DFT results

Formula; Space group; expt.; Functional; Remark; Formation energy [eV per atom]
CaZrZnGa; F-43m; -; DFT-PBEsol; -; -0.23
hexagonal Ta3ZnB8; #191; -; PET-OMat-S (machine-learned potential); -; -0.41
monoclinic Zn2Hg2Se3Te; #8; -; optPBE-vdW; doubtful: it includes the strain energy of another functional's geometry; -0.34
cubic W3V; #225; -; WC; -; -0.09
cubic InCu2; #227; InCu2 (η, P63/mmc): formation enthalpy = -24 kJ/mol; DFT (LDA); -; -0.04
cubic InCuNi; #216; -; DFT-r2SCAN; -; 0.13
rhombohedral In3ScSe6; #160; -; r2SCAN+rVV10; doubtful: it includes the strain energy of another functional's geometry; -0.96
tetragonal Cu2RuAl3Co2; #107; -; DFT-PBEsol; doubtful: it relaxed to a cell whose proportions differ from the given one's by over 8%; -0.23